rock-salt AgCl [#225] / DFT-PBEsol / theoretical Eg^dir: 3.058 eV [lab value: smallest direct gap = 5.15 eV (single crystal, direct transition at zone centre)]